Simulation summary

formula & system & functional & remark & result \\
\hline
chlorine-passivated silicon (001) 2×1 surface at −1.5% strain parallel to the surface & reaction GeH4(g) + Cl* → H* + GeH3Cl(g) (exchange with a surface group; the two bonds swap partners) at a surface Si atom, in-plane supercell area 2.29 nm² & ωB97M-V//r2SCAN+rVV10 & not checked against measurements; includes a rearrangement after desorption & overall barrier height, largest energy difference between any state and a later, higher one, counting desorption 1.76 eV \\
low-cristobalite SiO$_{2}$(101) with 4.9 single silanol groups per square nanometre & reaction O-SiH2(NEt2)* + H → O-SiH(NEt2)* + H2 (hydrogen abstraction by a radical; following O-H* + SiH2(NEt2)2 → O-SiH2(NEt2)* + HNEt2; the grafted Si is bonded to one O of the surface), in-plane supercell area 1.63 nm² & rev-vdW-DF2//r2SCAN+rVV10 & not checked against measurements; no saddle was found & overall barrier height, largest energy difference between any state and a later, higher one, counting desorption 0.05 eV \\
OH-covered a-Ta$_{2}$O$_{5}$ with 4.7 OH nm⁻² & reaction O-H* + Zr(NMe2)4 → O-Zr(NMe2)3* + HNMe2 (first ligand exchange), in-plane supercell area 1.27 nm² & HSE06-D3(BJ)//r2SCAN+rVV10 & r2SCAN+rVV10 missed its lab check on barriers; a barrierless path may exist; a lower path may exist; one patch of a glass that a learned potential made; other bonds change too & overall barrier height, largest energy difference between any state and a later, higher one, counting desorption 0.32 eV \\
inward diffusion of S at the Al-terminated RuAl(100) surface & 1.4 S atoms/nm², from its most stable site up to 2.15 Å deep to that 2.15 to 4.3 Å deep & rev-vdW-DF2 & not checked against measurements; a host atom moved far off its site; metastable, as a structure with a displaced host atom lies over 1 eV lower; the saddle leads to a state with a displaced host atom & overall activation energy (no ZPE) 1.13 eV; zero-point vibrational energy (ZPVE) correction to the barrier height -0.01 eV; pre-exponential factor k$_{0}$ of the rate coefficient at 300 °C 3.7e+12 s⁻¹ \\
Si0.5Ge0.5(100)-(2×1), with one Cl on each dimer atom & etch step (*Si)SiCl3 → *SiCl + SiCl2(g) (SiCl2 leaving; once the site has reacted with 2 Cl2), 1.22 nm² cell & rev-vdW-DF2//r2SCAN+rVV10 & r2SCAN+rVV10 missed its lab check on barriers; a better way to the gas may need less; includes the strain of a crowded layer; one random arrangement of the alloy & maximum energy climb along the path through desorption, from any state to a later one 0.73 eV \\
outward diffusion of N at the Si-terminated TaSi2(10-12) surface & 1.0 N atoms/nm², from its most stable site 2.15 to 4.3 Å deep to that up to 2.15 Å deep & rev-vdW-DF2 & not checked against measurements; the saddle leads to a state with a displaced host atom & overall activation energy (no ZPE) 0.40 eV \\
Ru(0001), with a quarter layer of O in hcp hollows (2×2) & etch step *Ru + *OH + HF(g) → *Ru-F + H2O(g) (HF turning OH into H2O; once the site has reacted with 1 HF), 1.01 nm² cell & r2SCAN+rVV10 & not checked against measurements; a better way to the gas may need less; no saddle was found; the barrier from the intact adsorbed state is unknown & maximum energy climb along the path through desorption, from any state to a later one 1.55 eV \\
hydroxylated monoclinic ZrO2(-111), with 2.3 terminal OH, 2.3 bridging OH and 2.3 H2O per nm² & etch step *Zr + *OH + HBr(g) → *Zr-Br + H2O(g) (HBr turning OH into H2O), A$_{cell}$ = 1.33 nm² & HSE06-D3(BJ)//r2SCAN+rVV10 & not checked against measurements; no saddle was found & overall activation barrier including desorption (largest uphill energy difference from any state to a later one) 1.09 eV \\
inward hopping of H at the Rh (111) facet & 14.2 hydrogen adatoms per square nanometer (8 per cell), all left on the surface but the most weakly bound, which moves from its best buried site no deeper than 2.15 Å to its best site 2.15 to 4.3 Å deep & r2SCAN+rVV10 on rescaled rev-vdW-DF2 geometries & not checked against measurements; the slab may have a lower magnetic state & overall activation energy (no ZPE) 0.50 eV \\
inward hopping of C at the Ir (111) facet & 1.7 C/nm², most stable site at depth ≤ 2.15 Å → most stable site at 2.15–4.3 Å depth & BEEF-vdW on rescaled rev-vdW-DF2 geometries & - & overall activation energy (no ZPE) 2.82 eV \\
N in-diffusion at Al-terminated Al$_{3}$Ta(110) & 1.4 N/nm², most stable site at depth ≤ 2.15 Å → most stable site at 2.15–4.3 Å depth & rev-vdW-DF2 & not checked against measurements & overall activation energy (no ZPE) 1.26 eV; zero-point vibrational energy (ZPVE) correction to the barrier height -0.01 eV; pre-exponential factor k$_{0}$ of the rate coefficient at 300 °C 4.9e+12 s⁻¹ \\
aminated monoclinic HfO$_{2}$(001) with bridging NH$_{2}$ and OH densities of 3.8 and 3.8 nm⁻² & etch step *Hf + *NH2 + HCl(g) → *Hf-Cl + NH3(g) (HCl turning NH2 into NH3), 1.06 nm² slab cell & rev-vdW-DF2//r2SCAN+rVV10 & not checked against measurements; a better way to the gas may need less; no saddle was found; the barrier from the intact adsorbed state is unknown; the surface is metastable, as it has a lower form & maximum energy climb along the path through desorption, from any state to a later one 1.06 eV \\
outward transport of carbon atoms at the CoSi$_{2}$ (111) facet terminated by silicon & 2.0 C/nm², most stable site at 2.58–5.16 Å depth → most stable site at depth ≤ 2.58 Å & BEEF-vdW on rescaled rev-vdW-DF2 geometries & not checked against measurements; the thin clean slab is slightly more stable with its upper planes slid; a whole plane shifted sideways, so it may depend on the slab's size; metastable, as a structure with a displaced host atom lies lower; the saddle leads to a state with a displaced host atom & overall activation energy (no ZPE) 0.60 eV \\
NiAl(110) with 6.5 Cl per nm² on its terrace & etch step *NiCl + *Cl → NiCl2(g) (the Ni is an adatom, and takes Cl from the terrace), 0.92 nm² cell & RPBE//r2SCAN+rVV10 & not checked against measurements; the open-shell product is less sure & maximum energy climb along the path through desorption, from any state to a later one 1.56 eV \\
outward N diffusion at Ta(110) & 1.6 N atoms/nm², from the most stable subsurface site within 2.15 Å of the surface to the most stable surface site & r2SCAN+rVV10 on rescaled rev-vdW-DF2 geometries & - & overall activation energy (no ZPE) 0.86 eV \\
hydroxylated alpha-Al$_{2}$O$_{3}$ (0001) surface with 15.3 bridging OH groups per square nanometre & reaction O-H* + O-SiH2I* → (O)2SiH2* + HI (later ligand exchange; following O-H* + SiH2I2 → O-SiH2I* + HI; the grafted Si is bonded to one O of the surface), in-plane supercell area 1.37 nm² & r2SCAN+rVV10 & this method missed its lab check on barriers; a lower path may exist; other bonds change too; the products lie above the transition state; the saddle covers only part of the step & overall barrier height, largest energy difference between any state and a later, higher one, counting desorption 1.02 eV \\
inward diffusion of B at the Mo(110) surface & 1.8 B atoms/nm², from its most stable site up to 2.15 Å deep to that 2.15 to 4.3 Å deep & r2SCAN+rVV10 on rescaled rev-vdW-DF2 geometries & not checked against measurements & overall activation energy (no ZPE) 1.98 eV \\
inward diffusion of O at the Cu(100) surface & 1.7 O atoms/nm², from its most stable site up to 2.15 Å deep to that 2.15 to 4.3 Å deep & BEEF-vdW on rescaled rev-vdW-DF2 geometries & - & overall activation energy (no ZPE) 0.25 eV \\
AlN(10$\bar{1}$0) surface passivated with one fluorine atom on every top-layer aluminum and one hydrogen atom on every top-layer nitrogen & etch step *Al + *NH + HCl(g) + H2O(g) → *Al-Cl + *NH-H + H2O(g) (HCl splitting its H-Cl bond over Al and NH, with H2O as the proton's relay), A$_{cell}$ = 0.93 nm² & HSE06-D3(BJ)//r2SCAN+rVV10 & not checked against measurements; a better way to the gas may need less & overall activation barrier including desorption (largest uphill energy difference from any state to a later one) 2.63 eV \\